Calculated properties

r2SCAN run on orthorhombic HfPd₂ (#63) finished: V/N = 16.7 Å³ per atom
r²SCAN+rVV10 run on KPI4 (C2) finished: V/N = 40.6 Å³ per atom
r2SCAN run on tetragonal Y₂PdPt₃Ga₄ (#115) finished: V/N = 18.3 Å³ per atom
r2SCAN run on rhombohedral Ca₄Zn₃Ge (#166) finished: V/N = 24.1 Å³ per atom
r2SCAN run on orthorhombic CaSc₂SiN₄ (#63) finished: V/N = 11.8 Å³ per atom
r²SCAN+rVV10 run on monoclinic La₄AsN₂Te₂ (#12) finished: V/N = 27.3 Å³ per atom
r2SCAN run on CeHf3N4 (R-3m) finished: V/N = 12.5 Å³ per atom
r2SCAN run on trigonal SrNbTeO₆ (#163) finished: V/N = 14.8 Å³ per atom
r2SCAN run on orthorhombic CuPdPtSe₄ (#74) finished: V/N = 20.5 Å³ per atom
r²SCAN+rVV10 run on monoclinic Na₂SmAcTe₄ (#10) finished: V/N = 34.2 Å³ per atom
r2SCAN run on orthorhombic LuFeB₄ (#55) finished: V/N = 9.1 Å³ per atom
r2SCAN run on orthorhombic Ba₇TiN₆ (#60) finished: V/N = 22.4 Å³ per atom
r2SCAN run on tetragonal LaFeCoSi₂ (#119) finished: V/N = 16.4 Å³ per atom
r2SCAN run on tetragonal Zn₅In (#123) finished: V/N = 16.3 Å³ per atom
r2SCAN run on Na4ZnO3 (Cc) finished: V/N = 14.7 Å³ per atom
r2SCAN run on cubic HfTi₇N₈ (#225) finished: V/N = 9.8 Å³ per atom
r2SCAN run on davidlloydite (Zn₃(AsO₄)₂·4H₂O) finished: V/N = 9.7 Å³ per atom
r2SCAN run on orthorhombic NiSiSe (#29) finished: V/N = 15.4 Å³ per atom
r²SCAN+U+rVV10 run on rhombohedral Ni(OH)Cl (#160) finished: V/N = 12.1 Å³ per atom
r2SCAN run on monoclinic LaRhGe (#14) finished: V/N = 21.9 Å³ per atom
r²SCAN+rVV10 run on K2CeThSe4 (P2/m) finished: V/N = 30.4 Å³ per atom
r2SCAN run on monoclinic Sc₆C₂O₃N (#12) finished: V/N = 11.7 Å³ per atom
r2SCAN run on monoclinic Y₂Co₃Si₅ (#15) finished: V/N = 14.6 Å³ per atom
r2SCAN run on orthorhombic NbNi₂Zn₂ (#65) finished: V/N = 13.6 Å³ per atom
r²SCAN+U+rVV10 run on monoclinic CoBrF₂ (#12) finished: V/N = 16.2 Å³ per atom
r2SCAN run on tetragonal Ca₂Zn₃Al₅ (#115) finished: V/N = 19.6 Å³ per atom
r2SCAN run on monoclinic Y₆RuIn₃ (#11) finished: V/N = 26.4 Å³ per atom
r2SCAN run on monoclinic Ni₄Cu₂Zn (#12) finished: V/N = 11.0 Å³ per atom
r²SCAN+rVV10 run on C15H13BrN2 (P-1) finished: V/N = 9.8 Å³ per atom
r²SCAN+rVV10 run on HfHTeBr (R3m) finished: V/N = 20.8 Å³ per atom
r2SCAN run on tetragonal LaPd₆Zn (#123) finished: V/N = 16.6 Å³ per atom
r2SCAN run on rhombohedral LiMgF₃ (#161) finished: V/N = 9.9 Å³ per atom